First-principles data

When NiPdPt2Sn2 [Pm] is calculated with DFT-LDA (remark: doubtful: it includes the strain energy of another functional's geometry), the energy relative to the composition-weighted average of PdPtSn and NiPtSn in their P21/m forms is 37.93 meV/atom.